r2SCAN meta-GGA predicts that an O atom (bonded to 2 In and 1 Zn; 2.72 Å from the defect) at interstitial H (charge +1; as a hydroxyl; nearest metals In at 2.6 Å, In at 2.6 Å, In at 2.7 Å, Ga at 2.8 Å and Ga at 2.8 Å) in a-InGaZnO4 (low density, 5.53 g/cc) (remark: not checked against measurements; a learned potential made the glass; includes a lasting rearrangement of the glass; without the cell's charged background, about 0.2 eV higher per unit of positive charge; with the core hole its sign may differ) has an initial-state O 1s binding-energy shift (relative to its element's mean in the defect-free film) of -0.01 eV and an initial-state O 1s binding-energy shift (relative to the same atom without the defect) of 0.12 eV.